{"compound": "TiO₂ in the rutile structure with Ti partially replaced by Mg and Sb (4 and 8, respectively, in 12 formula units)", "system": "most favorable arrangement found, cell and ions relaxed, space group P42/mnm, axes referred to ideal rutile, a ≤ b", "method": "PBEsol on r²SCAN+rVV10 geometries", "remark": "not checked against measurements", "mean Born effective charge of O along a [e]": -1.95, "mean Born effective charge of O along b [e]": -1.95, "mean Born effective charge of O along c [e]": -2.09}